Computed values

Formula & Symmetry & System & Theory & Remark & Magnetic moment [μB per atom] \\
\hline
trigonal AlFe$_2$(0001) surface & P$\bar{3}$m1 & t$_{film}$ = 5.1 Å & PBEsol+SOC & - & 1.5 \\
trigonal CrTaN(10$\bar{1}$0) surface & P31m & t$_{film}$ = 8.7 Å & r2SCAN+rVV10 & doubtful: the run may have ended in a false, metastable or unconverged electronic or spin state & 0.7 \\
MoCuO$_4$-III(100) surface & - & t$_{film}$ = 4.6 Å & HSEsol & not the ground state & 0.2 \\
tetragonal MnTl$_2$Cl$_2$Br$_4$(101) surface & I4/mmm & t$_{film}$ = 11.4 Å & DFT-r2SCAN & - & 0.3 \\
cubic Au$_2$MnMg(110) surface & Fm$\bar{3}$m & t$_{film}$ = 9.0 Å & DFT-PBEsol & - & 1.0 \\
tetragonal CoMn$_2$V$_3$(110) surface & P4/mmm & t$_{film}$ = 4.0 Å & DFT-r2SCAN & doubtful & 0.1 \\
rhombohedral CeRbS$_2$ & R$\bar{3}$m & - & DFT-PBEsol & - & 0.2 \\
Ba2CoN2 & - & (001) film, about 13 Å thick (on the ordered crystal's own axes) & DFT-PBEsol & - & 0.2 \\